Computed values

GW (G₀W₀@r2SCAN) gives zinc-blende AlP (F-43m) a calculated VBM–CBM gap of 2.65 eV. As measured, it has a band gap of 2.45 eV (300 K).
DFT-r2SCAN gives double perovskite Ba2MgWO6 (Fm-3m) a max. principal κ_L (300 K, BTE, r2SCAN) of 7.58 W/m·K.
DFT-r2SCAN gives SrPd6P2 (Pa-3) an enthalpy of formation of -0.74 eV per atom.
DFT-r2SCAN predicts that Co2MnPb (Fm-3m) has an average volume per atom of 14.0 Å³/atom.